Calculated properties

Task: estimate the binary-encounter-Bethe (BEB) theory on G0W0 levels//ωB97X-D3(BJ) result for gaseous TeMe(NHtBu) (name: (tert-butylamido)(methyl)tellurium) (remark: not checked against measurements).
Answer: electron-impact ionization rate coefficient (Maxwellian electrons, kT = 2 eV) 1.3e-15 m³/s, electron-impact ionization rate coefficient (Maxwellian electrons, kT = 3 eV) 7.7e-15 m³/s, electron-impact ionization rate coefficient (Maxwellian electrons, kT = 5 eV) 4.1e-14 m³/s and electron-impact ionization rate coefficient (Maxwellian electrons, kT = 10 eV) 1.8e-13 m³/s

Q: What does binary-encounter-Bethe (BEB) theory on G0W0 levels//ωB97X-D3(BJ) give for gaseous GaMe2(NHtBu) (name: (tert-butylamido)dimethylgallium) (remark: not checked against measurements)?
A: The electron-impact ionization rate coefficient (Maxwellian electrons, kT = 2 eV) is 6.1e-16 m³/s, the electron-impact ionization rate coefficient (Maxwellian electrons, kT = 3 eV) is 4.9e-15 m³/s, the electron-impact ionization rate coefficient (Maxwellian electrons, kT = 5 eV) is 3.2e-14 m³/s and the electron-impact ionization rate coefficient (Maxwellian electrons, kT = 10 eV) is 1.7e-13 m³/s.

Q: What does binary-encounter-Bethe (BEB) theory on G0W0 levels//ωB97X-D3(BJ) give for gaseous GeMe2Br (name: bromodimethylgermanium) (remark: not checked against measurements)?
A: The electron-impact ionization rate coefficient (Maxwellian electrons, kT = 2 eV) is 6.2e-16 m³/s, the electron-impact ionization rate coefficient (Maxwellian electrons, kT = 3 eV) is 4.4e-15 m³/s, the electron-impact ionization rate coefficient (Maxwellian electrons, kT = 5 eV) is 2.5e-14 m³/s and the electron-impact ionization rate coefficient (Maxwellian electrons, kT = 10 eV) is 1.2e-13 m³/s.

Task: estimate the binary-encounter-Bethe (BEB) theory on G0W0 levels//ωB97X-D3(BJ) result for gaseous RuFCl (name: chlorofluororuthenium) (remark: not checked against measurements).
Answer: electron-impact ionization rate coefficient (Maxwellian electrons, kT = 2 eV) 1.9e-16 m³/s, electron-impact ionization rate coefficient (Maxwellian electrons, kT = 3 eV) 1.8e-15 m³/s, electron-impact ionization rate coefficient (Maxwellian electrons, kT = 5 eV) 1.2e-14 m³/s and electron-impact ionization rate coefficient (Maxwellian electrons, kT = 10 eV) 6.6e-14 m³/s

Task: estimate the binary-encounter-Bethe (BEB) theory on Hartree-Fock orbitals with an ωB97M-V threshold result for gaseous Cr(CO)4(NMe3) (name: tetracarbonyl(trimethylamine)chromium) (remark: not checked against measurements; its ionization threshold is unsure).
Answer: electron-impact ionization rate coefficient (Maxwellian electrons, kT = 2 eV) 7.6e-16 m³/s, electron-impact ionization rate coefficient (Maxwellian electrons, kT = 3 eV) 4.4e-15 m³/s, electron-impact ionization rate coefficient (Maxwellian electrons, kT = 5 eV) 2.5e-14 m³/s and electron-impact ionization rate coefficient (Maxwellian electrons, kT = 10 eV) 1.4e-13 m³/s

Q: What does binary-encounter-Bethe (BEB) theory on Hartree-Fock orbitals with an ωB97M-V threshold give for gaseous Mn(CO)2 (name: dicarbonylmanganese) (remark: not checked against measurements)?
A: The electron-impact ionization rate coefficient (Maxwellian electrons, kT = 2 eV) is 8.2e-16 m³/s and the electron-impact ionization rate coefficient (Maxwellian electrons, kT = 3 eV) is 3.5e-15 m³/s.

Q: What does binary-encounter-Bethe (BEB) theory on G0W0 levels//ωB97X-D3(BJ) give for gaseous GaFI2 (name: fluorodiiodogallium) (remark: not checked against measurements)?
A: The electron-impact ionization rate coefficient (Maxwellian electrons, kT = 2 eV) is 5e-16 m³/s, the electron-impact ionization rate coefficient (Maxwellian electrons, kT = 3 eV) is 4e-15 m³/s, the electron-impact ionization rate coefficient (Maxwellian electrons, kT = 5 eV) is 2.4e-14 m³/s and the electron-impact ionization rate coefficient (Maxwellian electrons, kT = 10 eV) is 1.1e-13 m³/s.

Task: estimate the binary-encounter-Bethe (BEB) theory on G0W0 levels//ωB97X-D3(BJ) result for gaseous PtBr (name: platinum monobromide) (remark: not checked against measurements).
Answer: electron-impact ionization rate coefficient (Maxwellian electrons, kT = 2 eV) 6.4e-16 m³/s, electron-impact ionization rate coefficient (Maxwellian electrons, kT = 3 eV) 4.4e-15 m³/s, electron-impact ionization rate coefficient (Maxwellian electrons, kT = 5 eV) 2.4e-14 m³/s and electron-impact ionization rate coefficient (Maxwellian electrons, kT = 10 eV) 1e-13 m³/s

Task: estimate the binary-encounter-Bethe (BEB) theory on G0W0 levels//ωB97X-D3(BJ) result for gaseous GeF4(OMe2) (name: (dimethyl ether)tetrafluorogermanium) (remark: not checked against measurements).
Answer: electron-impact ionization rate coefficient (Maxwellian electrons, kT = 2 eV) 5.8e-17 m³/s, electron-impact ionization rate coefficient (Maxwellian electrons, kT = 3 eV) 8.6e-16 m³/s, electron-impact ionization rate coefficient (Maxwellian electrons, kT = 5 eV) 9e-15 m³/s and electron-impact ionization rate coefficient (Maxwellian electrons, kT = 10 eV) 6.7e-14 m³/s

Task: estimate the binary-encounter-Bethe (BEB) theory on G0W0 levels//ωB97X-D3(BJ) result for gaseous BMe(NMe2) (name: (dimethylamido)(methyl)boron) (remark: not checked against measurements).
Answer: electron-impact ionization rate coefficient (Maxwellian electrons, kT = 2 eV) 6.2e-16 m³/s, electron-impact ionization rate coefficient (Maxwellian electrons, kT = 3 eV) 3.7e-15 m³/s, electron-impact ionization rate coefficient (Maxwellian electrons, kT = 5 eV) 2e-14 m³/s and electron-impact ionization rate coefficient (Maxwellian electrons, kT = 10 eV) 9.9e-14 m³/s

Task: estimate the binary-encounter-Bethe (BEB) theory on G0W0 levels//ωB97X-D3(BJ) result for gaseous Ru(dmae)2 (name: bis(2-dimethylaminoethoxo)ruthenium) (remark: not checked against measurements; a ground state's spin is unsure).
Answer: electron-impact ionization rate coefficient (Maxwellian electrons, kT = 2 eV) 2.8e-15 m³/s, electron-impact ionization rate coefficient (Maxwellian electrons, kT = 3 eV) 1.5e-14 m³/s, electron-impact ionization rate coefficient (Maxwellian electrons, kT = 5 eV) 7.1e-14 m³/s and electron-impact ionization rate coefficient (Maxwellian electrons, kT = 10 eV) 3.1e-13 m³/s

Task: estimate the binary-encounter-Bethe (BEB) theory on G0W0 levels//ωB97X-D3(BJ) result for gaseous La(iPr-fmd)2 (name: bis(N,N'-diisopropylformamidinato)lanthanum) (remark: not checked against measurements).
Answer: electron-impact ionization rate coefficient (Maxwellian electrons, kT = 2 eV) 8.4e-15 m³/s, electron-impact ionization rate coefficient (Maxwellian electrons, kT = 3 eV) 2.9e-14 m³/s, electron-impact ionization rate coefficient (Maxwellian electrons, kT = 5 eV) 1.1e-13 m³/s and electron-impact ionization rate coefficient (Maxwellian electrons, kT = 10 eV) 4.5e-13 m³/s

Q: What does binary-encounter-Bethe (BEB) theory on G0W0 levels//ωB97X-D3(BJ) give for gaseous MoO2Cl2(NMe3) (name: dichlorodioxo(trimethylamine)molybdenum) (remark: not checked against measurements)?
A: The electron-impact ionization rate coefficient (Maxwellian electrons, kT = 2 eV) is 4e-16 m³/s, the electron-impact ionization rate coefficient (Maxwellian electrons, kT = 3 eV) is 3.9e-15 m³/s, the electron-impact ionization rate coefficient (Maxwellian electrons, kT = 5 eV) is 2.9e-14 m³/s and the electron-impact ionization rate coefficient (Maxwellian electrons, kT = 10 eV) is 1.6e-13 m³/s.

Task: estimate the binary-encounter-Bethe (BEB) theory on Hartree-Fock orbitals with an ωB97M-V threshold result for gaseous PtCpMe3 (name: (cyclopentadienyl)trimethylplatinum) (remark: not checked against measurements).
Answer: electron-impact ionization rate coefficient (Maxwellian electrons, kT = 2 eV) 1.1e-15 m³/s, electron-impact ionization rate coefficient (Maxwellian electrons, kT = 3 eV) 6.7e-15 m³/s, electron-impact ionization rate coefficient (Maxwellian electrons, kT = 5 eV) 3.7e-14 m³/s and electron-impact ionization rate coefficient (Maxwellian electrons, kT = 10 eV) 1.8e-13 m³/s

Q: What does binary-encounter-Bethe (BEB) theory on G0W0 levels//ωB97X-D3(BJ) give for gaseous Mo(NtBu)2(OH)2 (name: bis(tert-butylimido)dihydroxomolybdenum) (remark: not checked against measurements)?
A: The electron-impact ionization rate coefficient (Maxwellian electrons, kT = 2 eV) is 8.7e-16 m³/s, the electron-impact ionization rate coefficient (Maxwellian electrons, kT = 3 eV) is 7.1e-15 m³/s, the electron-impact ionization rate coefficient (Maxwellian electrons, kT = 5 eV) is 4.7e-14 m³/s and the electron-impact ionization rate coefficient (Maxwellian electrons, kT = 10 eV) is 2.5e-13 m³/s.

Q: What does binary-encounter-Bethe (BEB) theory on G0W0 levels//ωB97X-D3(BJ) give for gaseous Fe(CO)(NO) (name: carbonyl(nitrosyl)iron) (remark: not checked against measurements; spin-contaminated)?
A: The electron-impact ionization rate coefficient (Maxwellian electrons, kT = 2 eV) is 4.8e-16 m³/s, the electron-impact ionization rate coefficient (Maxwellian electrons, kT = 3 eV) is 2.8e-15 m³/s, the electron-impact ionization rate coefficient (Maxwellian electrons, kT = 5 eV) is 1.5e-14 m³/s and the electron-impact ionization rate coefficient (Maxwellian electrons, kT = 10 eV) is 6.9e-14 m³/s.